Formula, System, Functional, Remark, Result
beta-silicon nitride, "Fe-for-Si substitution, charge 0, spin 2, about Cs symmetry, nucleus: N with 3 Si at 1.73 to 1.74 Å, 4.45 Å from the atom with the most spin", DD-PBE0 on HSE06 geometries, the ground state is unsure, ¹⁴N isotropic hyperfine coupling constant -0.48 MHz; ¹⁴N anisotropic hyperfine constant b (A∥ = a + 2b) -0.32 MHz; e²Qq/h (¹⁴N) -2.18 MHz; Voronoi spin population of the atom -0.024 electrons
free-standing (111) slab of monoclinic (P21/c) Hf0.5Zr0.5O2 with 8 cation layers, "Hf and Zr in alternate planes, in-plane lattice relaxed, with areas as cut, bare", r2SCAN+rVV10, not checked against measurements, average bond distance in metal layer 7 counting from the face with the higher vacuum energy 2.125 Å; average bond distance in metal layer 8 counting from the face with the higher vacuum energy 2.105 Å